Computed values

magnesium zinc oxide Mg3ZnO4 [R-3m, rhombohedral] by DFT (PBE) => unit cell dimension a 3.025 Å, unit-cell parameter c 29.57 Å